Relaxed structures from a DFT study of interstitial H near the interface of Hf0.5Zr0.5O2/SiO2 on Si(001)

They can include metastable forms and reference structures, such as a clean host or a free molecule. Learned potentials proposed many of the starting structures, and made any amorphous part.

A periodic cell (H9Hf34O260Si244Zr32, net moment 1 μB), relaxed in HSE06:
579
Lattice="10.8885 10.8885 0 -10.8885 10.8885 0 1.0861 -0.355 38.0228" pbc="T T T"
O -2.562 8.108 0.225
O -8.03 13.608 0.171
O 2.856 13.608 0.16
O -2.562 18.993 0.222
Si -1.419 9.26 0.274
Si -6.854 14.734 0.301
Si 4.032 14.733 0.292
Si -1.421 20.147 0.271
Si 1.6 1.721 0.434
Si 2.017 7.05 0.376
Si -6.778 9.383 0.434
Si 4.115 9.387 0.435
Si 1.6 12.606 0.42
Si 2.011 17.935 0.386
Si -3.675 6.965 0.512
Si -3.676 17.85 0.507
Si -1.704 3.569 0.625
Si -3.376 12.68 0.586
Si 7.512 12.678 0.581
Si -1.704 14.458 0.623
Si 0.254 8.144 1.551
Si -8.052 10.937 1.632
Si 2.837 10.94 1.628
Si 0.251 19.034 1.555
Si 3.032 5.459 1.726
Si -2.399 10.901 1.723
Si 8.489 10.901 1.721
Si -5.21 13.667 1.67
Si 5.678 13.667 1.663
Si 3.034 16.344 1.726
Si -2.567 5.38 1.813
Si -5.247 8.189 1.754
Si 5.643 8.188 1.752
Si -2.568 16.269 1.814
Si 0.107 2.76 1.865
Si 0.109 13.645 1.857
Si -1.091 6.793 3.002
Si -9.354 9.532 3.006
Si 1.535 9.532 3.003
Si -6.61 12.265 2.987
Si 4.278 12.267 2.983
Si -1.093 17.682 3.004
Si 1.565 4.159 3.075
Si -6.54 6.798 3.132
Si 4.348 6.8 3.132
Si -3.849 9.57 3.052
Si 7.04 9.569 3.051
Si 1.565 15.043 3.072
Si -1.1 1.29 3.197
Si -3.959 4.105 3.163
Si -1.098 12.18 3.196
Si -3.958 14.994 3.167
Si -2.534 2.709 4.439
Si 0.221 5.491 4.446
Si -7.969 8.191 4.389
Si -2.475 8.166 4.373
Si 2.919 8.192 4.389
Si -5.25 10.916 4.389
Si 5.638 10.917 4.386
Si -7.953 13.63 4.382
Si -2.532 13.597 4.441
Si 2.936 13.629 4.381
Si 0.222 16.377 4.444
Si -2.476 19.055 4.375
Si -5.237 5.468 4.54
Si -10.625 10.838 4.499
Si 0.264 10.837 4.498
Si -5.239 16.357 4.541
Si -1.151 4.095 5.773
Si 4.258 4.085 5.806
Si -3.823 6.838 5.805
Si 1.575 6.849 5.783
Si -6.597 9.546 5.763
Si -1.146 9.5 5.797
Si 4.292 9.548 5.761
Si -9.277 12.264 5.789
Si -3.9 12.254 5.783
Si 1.613 12.263 5.788
Si 6.988 12.256 5.78
Si -1.149 14.983 5.775
Si 4.259 14.973 5.805
Si -3.825 17.728 5.806
Si 1.575 17.736 5.782
Si -1.145 20.389 5.797
Si 0.22 2.735 7.131
Si 2.917 5.478 7.137
Si -5.219 8.196 7.137
Si 5.669 8.198 7.137
Si -2.518 10.89 7.115
Si 8.371 10.894 7.113
Si -5.244 13.623 7.141
Si 0.222 13.622 7.132
Si 5.646 13.623 7.14
Si 2.92 16.367 7.136
Si -2.488 5.454 7.165
Si 0.214 8.164 7.167
Si -7.929 10.912 7.16
Si 2.96 10.912 7.161
Si -2.488 16.343 7.165
Si 0.215 19.053 7.166
Si -1.166 1.372 8.473
Si -3.881 4.09 8.497
Si 1.565 4.123 8.489
Si -6.585 6.818 8.491
Si -1.137 6.813 8.538
Si 4.3 6.819 8.488
Si -9.31 9.538 8.498
Si 1.578 9.537 8.496
Si -3.855 9.553 8.502
Si 7.034 9.558 8.498
Si -6.569 12.275 8.525
Si -1.165 12.257 8.473
Si 4.323 12.275 8.523
Si -3.882 14.979 8.496
Si 1.57 15.011 8.488
Si -1.137 17.705 8.535
Si 2.958 2.794 9.837
Si 0.177 10.878 9.826
Si 11.066 10.882 9.825
Si 2.965 13.685 9.835
Si -2.531 2.719 9.855
Si -5.231 5.456 9.861
Si 0.218 5.45 9.888
Si 5.654 5.457 9.856
Si -7.926 8.192 9.858
Si -2.515 8.185 9.878
Si 2.959 8.191 9.857
Si 8.376 8.193 9.873
Si -5.187 10.921 9.869
Si 5.703 10.923 9.87
Si -2.53 13.606 9.851
Si 0.222 16.343 9.882
Si 1.568 1.392 11.075
Si 1.573 12.279 11.065
Si -1.195 4.095 11.2
Si -3.894 6.826 11.221
Si 1.593 6.832 11.218
Si 6.992 6.835 11.207
Si -6.525 9.546 11.201
Si 4.361 9.545 11.194
Si -1.191 14.987 11.187
Si 1.597 17.722 11.216
Si 4.32 4.12 11.266
Si -1.175 9.548 11.26
Si 9.715 9.556 11.259
Si -3.854 12.259 11.281
Si 7.034 12.261 11.286
Si 4.326 15.007 11.27
Si 0.182 2.667 12.439
Si -7.912 10.989 12.404
Si 2.975 10.987 12.397
Si 0.192 13.56 12.422
Si -2.545 5.474 12.577
Si 2.975 5.532 12.607
Si -5.198 8.192 12.636
Si 0.225 8.184 12.576
Si 5.688 8.194 12.628
Si -5.204 13.636 12.647
Si -2.539 16.378 12.552
Si 2.979 16.422 12.605
Si 0.233 19.084 12.569
Si -2.549 10.862 12.69
Si 8.341 10.867 12.694
Si 5.685 13.633 12.659
Si 1.54 4.062 13.709
Si -9.212 9.622 13.746
Si 1.674 9.618 13.736
Si 1.546 14.949 13.703
Si -1.153 6.83 13.93
Si -6.599 12.225 13.925
Si -1.089 12.228 13.905
Si 4.282 12.219 13.925
Si 9.791 12.227 13.933
Si -1.153 17.734 13.91
Si -3.868 15.044 13.994
Si 7.017 15.025 14.031
Si -6.627 6.938 14.057
Si 4.263 6.939 14.053
Si -3.872 9.494 14.148
Si 7.008 9.498 14.139
Si 0.056 16.102 15.04
Si 2.635 2.544 15.069
Si 0.049 5.195 15.067
Si 2.626 13.422 15.07
Si -2.148 13.894 15.134
Si 0.574 0.207 15.164
Si -2.16 2.982 15.197
Si -7.597 8.802 15.22
Si 3.286 8.798 15.214
Si -5.777 10.424 15.222
Si 5.105 10.42 15.224
Si 0.566 11.089 15.15
Si -5.029 5.781 15.326
Si 5.876 5.79 15.312
Si -2.641 7.86 15.469
Si 8.251 7.877 15.451
O 1.575 1.42 15.59
O 1.565 12.298 15.595
O -1.04 15.006 15.633
O -1.043 4.099 15.667
O -3.821 6.781 15.771
O 7.084 6.787 15.767
H 0.831 16.731 16.131
H 0.831 5.82 16.155
O 3.052 3.34 16.421
O 3.052 14.217 16.42
O 0.317 10.267 16.55
O -2.718 13.137 16.465
O 8.176 13.111 16.534
H 5.389 10.845 16.624
H -5.497 10.85 16.623
O 0.349 21.184 16.578
O 5.16 5.404 16.722
O -8.364 8.703 16.697
O 2.503 8.688 16.684
O 5.135 16.303 16.738
O -1.958 19.055 16.926
O -1.975 8.119 16.958
Si 1.293 9.393 17.526
Si 1.323 20.304 17.549
O -4.43 14.412 17.933
O 6.476 14.451 17.933
Si 2.586 3.413 17.968
O -0.843 5.953 18.008
Si 7.869 13.635 18.033
Si -2.999 13.666 17.957
Si 2.569 14.318 17.959
O 1.067 14.968 18.049
O -0.857 16.892 17.984
O 1.071 4.023 18.087
Si 5.322 4.659 18.134
Si 5.318 15.554 18.148
Si -1.09 7.541 18.202
O 0.347 8.279 18.214
Si -1.088 18.484 18.181
O 0.361 19.194 18.22
O -1.663 14.456 18.437
O -1.662 3.521 18.505
O 3.828 4.244 18.631
O -8.23 12.833 18.608
O 2.555 12.854 18.61
O 3.824 15.113 18.637
Si -0.387 15.472 18.616
Si -0.382 4.534 18.658
O -8.885 10.303 18.717
O 1.959 10.304 18.683
O -3.292 12.406 18.912
O 7.492 12.427 19.009
O -4.952 5.593 19.323
O 5.965 5.57 19.305
Si 1.987 11.679 19.539
O -1.854 7.795 19.638
Si -8.809 11.684 19.57
O -1.862 18.753 19.607
O 0.564 1.266 19.939
O 0.444 12.089 19.901
O 6.641 10.137 20.016
O -4.297 10.226 20.063
O -0.165 4.769 20.232
Si -3.404 11.545 20.237
O -0.181 15.677 20.194
Si 7.53 11.48 20.304
O 9.119 11.163 20.509
O -1.903 11.231 20.726
Si -4.513 5.253 20.846
Si -4.506 16.108 20.834
O -7.936 11.532 20.911
O 2.852 11.54 20.887
Si -0.499 1.049 21.109
O -3.06 4.628 21.14
O -3.109 15.333 21.113
Si -1.661 8.035 21.238
Si -0.532 11.959 21.155
Si -1.69 18.953 21.212
Hf 5.992 8.85 21.339
Hf -4.881 8.875 21.386
H -3.88 13.428 21.403
O -4.539 6.73 21.533
O 6.409 6.709 21.485
O -4.036 12.469 21.503
O -5.632 15.095 21.464
O 5.291 15.1 21.489
O -0.497 9.015 21.587
O -0.497 19.857 21.646
O 3.254 5.82 21.676
O 7.068 12.147 21.689
O 3.298 16.722 21.727
Zr -1.129 15.428 21.847
O -0.853 2.441 21.933
Zr -1.15 4.505 21.86
O 4.143 8.28 21.875
O -6.714 8.326 21.989
O -3.006 8.612 22.041
O 7.867 8.64 22.046
O -0.834 13.368 21.953
O -1.607 17.511 22.001
O -1.527 6.641 22.105
O 2.831 3.209 22.215
Si 3.864 4.43 22.23
O 1.552 7.736 22.179
O 2.862 14.097 22.209
O 1.6 18.656 22.199
Si 3.902 15.314 22.251
O 0.15 0.312 22.4
Si 3.023 7.241 22.393
O 0.152 11.215 22.412
Si 3.056 18.138 22.451
O 5.408 10.312 22.628
O -5.372 10.356 22.648
Hf -7.76 12.005 22.84
Hf 3.139 11.98 22.793
O 0.404 4.816 23.21
Zr 0.7 9.259 23.158
O 0.425 15.739 23.178
Zr 0.715 20.155 23.185
O 2.592 10.014 23.304
Zr -3.294 6.672 23.365
Zr 7.6 6.723 23.354
O -8.273 10.037 23.374
Hf 6.581 11.783 23.587
O 4.88 12.851 23.624
Hf -4.348 11.884 23.736
O -6.097 12.848 23.697
O 1.576 1.872 23.795
O 1.614 12.75 23.777
O -4.426 16.02 23.788
O 3.815 4.693 23.871
O -4.418 5.065 23.882
O 3.848 15.53 23.907
O -2.017 15.811 23.888
Hf -0.455 1.589 24.008
O -2.03 4.901 23.973
Hf -0.424 12.444 24.047
O -2.446 12.762 24.035
O 3.345 7.277 24.068
O -4.99 7.659 24.107
O 5.881 7.691 24.061
O 8.407 12.903 24.053
O 3.363 18.131 24.113
Zr -6.425 9.276 24.217
Zr 4.43 9.262 24.185
Hf 1.861 14.755 24.233
Hf 1.869 3.864 24.253
O 0.585 7.847 24.706
O 0.587 18.727 24.718
Zr -0.466 6.04 24.801
O -2.163 7.454 24.847
O -0.212 10.632 24.815
O 10.634 10.67 24.815
Zr -0.468 16.919 24.811
O -2.143 18.354 24.844
Zr -3.404 14.526 24.919
Hf 5.042 5.985 25.001
O -4.669 10.196 24.982
O 6.242 10.199 24.958
O 3.711 11.233 25.141
Zr 7.503 14.539 25.082
Hf 5.047 16.861 25.052
O 0.106 3.103 25.337
O -7.162 11.257 25.259
O 0.117 14.003 25.312
O 1.386 5.512 25.524
O 1.389 16.386 25.518
O 6.569 12.611 25.58
O -4.333 12.539 25.713
Zr 4.537 13.11 25.789
O -5.303 14.979 25.867
O 2.706 3.038 25.976
O 2.707 13.928 25.961
O 5.585 14.941 25.983
Hf 2.147 7.355 26.05
O -7.182 8.765 26.095
O 3.702 8.796 26.091
Zr -6.316 13.155 26.053
Hf 2.152 18.218 26.078
O -4.189 6.289 26.393
O 6.692 6.289 26.354
O 3.754 6.069 26.549
O -2.263 9.732 26.593
O 8.619 9.759 26.612
O 3.763 16.941 26.583
O -1.098 6.014 26.681
O -1.113 16.873 26.672
Zr 6.818 10.626 26.843
Hf -2.588 7.587 26.861
Hf 8.292 7.569 26.856
O 1.259 9.131 26.944
Hf -0.371 10.446 26.857
Hf 10.532 10.457 26.859
Zr -4.077 10.623 26.864
O 1.462 11.686 26.931
O 1.464 0.787 26.975
O -2.9 3.765 26.98
Zr -7.866 10.453 27.003
Zr 3.014 10.491 26.99
O -2.969 14.557 26.959
O 1.253 20.005 26.951
O -0.949 1.483 27.133
O -0.949 12.368 27.096
Hf 0.929 2.722 27.224
Hf 0.924 13.624 27.23
O 4.709 11.79 27.411
O -6.114 11.608 27.513
O 6.524 8.773 27.631
O -4.361 8.777 27.675
Zr -4.397 15.721 27.836
Zr 6.49 15.821 27.954
O 1.888 6.903 28.112
O -0.939 7.921 28.142
O 1.897 17.769 28.123
O -0.952 18.783 28.135
O 7.276 12.036 28.239
O -5.908 14.212 28.164
O -0.493 3.93 28.285
O -3.551 11.926 28.327
O -0.518 14.807 28.27
O 2.273 3.753 28.407
Hf -2.048 13.393 28.429
O 2.243 14.657 28.407
Zr 3.286 5.515 28.535
Hf 8.874 13.408 28.467
O 4.911 14.534 28.498
O -2.874 6.17 28.62
Zr 3.342 16.369 28.572
O -2.904 17.021 28.575
Hf -0.943 5.866 28.844
Hf -0.972 16.737 28.844
O 5.171 6.303 28.901
O -5.689 6.386 28.937
O -0.286 10.346 28.941
O 10.601 10.322 28.948
O -8.123 9.664 28.991
O 2.743 9.711 28.966
Zr 0.797 8.53 29.074
Zr 0.803 19.387 29.069
Zr -5.246 12.643 29.313
Zr 5.609 12.786 29.262
Hf 5.77 8.244 29.449
O 0.921 12.755 29.435
O 0.904 1.867 29.464
Hf -5.114 8.307 29.503
O -3.643 14.317 29.485
O 7.288 14.355 29.486
O 5.411 10.402 29.667
O -5.467 10.438 29.813
O -7.159 12.36 29.986
O 3.754 12.375 29.974
O 0.194 6.922 30.206
O 0.169 17.806 30.209
Hf 2.361 2.939 30.299
O -1.631 12.785 30.343
Hf 2.362 13.834 30.291
O 2.958 5.053 30.443
O 9.242 12.761 30.351
O -3.511 8.171 30.495
O 7.362 8.161 30.469
O 2.917 15.965 30.463
Hf -7.299 10.333 30.629
Hf 3.645 10.34 30.579
Zr -0.019 11.394 30.666
Zr 10.872 11.368 30.67
O -1.352 4.663 30.838
O -1.359 15.553 30.831
O -6.483 8.443 31.004
O 4.42 8.433 30.956
O 0.852 9.36 30.982
O 0.88 20.235 30.983
O -5.073 13.398 31.345
O 5.837 13.403 31.331
Zr -2.99 14.13 31.473
Zr 7.91 14.134 31.494
O 1.959 0.835 31.706
O 1.053 3.7 31.721
O 1.967 11.741 31.678
O 1.046 14.571 31.718
Si 7.706 8.403 32.026
Si -0.319 15.377 32.042
Si -0.312 4.5 32.051
Si -3.17 8.401 32.053
O 3.474 3.347 32.185
O -3.806 4.942 32.19
Hf 0.274 7.857 32.239
O 3.488 14.246 32.169
O -3.804 15.831 32.182
Hf 0.267 18.736 32.235
O 2.404 7.204 32.334
O -1.711 7.842 32.31
O -1.721 18.744 32.291
O -3.408 9.952 32.407
O 7.463 9.956 32.379
O -1.01 11.024 32.384
O 9.87 11.003 32.38
O 2.393 18.085 32.362
Zr 2.514 5.175 32.548
Si -6.074 13.474 32.625
Si 4.826 13.48 32.607
Zr 2.5 16.058 32.561
O 0.342 5.809 32.716
O 3.236 9.833 32.75
O -3.099 12.596 32.708
O 7.796 12.596 32.719
O 0.334 16.686 32.71
O -7.675 9.827 32.797
O -4.371 7.6 32.889
O 6.509 7.602 32.87
O 4.746 5.952 33.05
Hf 4.071 7.944 33.031
Si -2.484 11.146 33.02
Si 8.395 11.135 33.014
O -6.628 11.991 33.011
O 4.275 11.994 32.979
Hf -6.827 7.939 33.057
Si -8.138 11.351 33.097
Si 2.762 11.355 33.06
O 4.748 16.841 33.069
O -1.1 3.585 33.17
Si -4.497 5.948 33.213
Si 6.391 5.947 33.201
O -1.104 14.468 33.165
O 5.43 14.195 33.942
O 0.308 8.712 34.029
O -5.467 14.199 33.953
O 0.299 19.591 34.026
O 1.928 0.768 34.417
O 1.946 11.654 34.388
O 2.448 5.228 34.503
O 2.437 16.108 34.517
O -3.686 5.833 34.621
O 8.234 10.949 34.634
O -2.642 10.965 34.641
O -3.691 16.729 34.613
Si -0.891 3.427 34.826
Si -0.892 14.316 34.82
O 3.426 7.639 34.892
O 3.416 18.519 34.919
O 0.631 2.873 35.182
O 0.629 13.75 35.17
O -2.087 13.39 35.347
O 8.807 13.377 35.34
O -1.621 18.341 35.349
O 3.486 2.529 35.441
O -1.248 4.893 35.391
O -1.611 7.45 35.352
O 3.489 13.414 35.425
O -1.246 15.786 35.379
Si 1.961 1.939 35.548
Si 2.462 6.48 35.527
Si -0.123 8.136 35.461
Si 1.965 12.818 35.527
Si -5.78 13.682 35.48
Si 5.111 13.679 35.469
Si 2.448 17.36 35.541
Si -0.131 19.023 35.461
Si -2.387 6.049 35.582
O -4.685 12.468 35.626
O 6.205 12.465 35.619
Si -2.391 16.938 35.575
Si -3.075 12.138 35.659
Si 7.813 12.129 35.653
O 0.956 6.994 35.83
O 0.942 17.876 35.837
O -0.077 9.219 36.701
O -5.454 14.688 36.721
O 5.434 14.686 36.712
O -0.081 20.108 36.699
O 1.878 1.25 37.011
O 2.896 5.915 36.988
O 1.884 12.129 36.992
O 2.878 16.794 37.003
O -3.006 5.993 37.081
O -3.006 16.876 37.076
H -5.048 9.6 37.245
H 5.848 9.605 37.248
O -2.73 11.687 37.161
O 8.159 11.682 37.156
H -0.139 3.639 37.318
H -0.144 14.527 37.314
O -6.777 7.897 37.988
O 4.115 7.904 37.984
